Simulation summary

Task: estimate the GGA-PBE result for high quartz (SiO2).
Answer: relative energy vs. the C2/c polymorph 8.52 meV per atom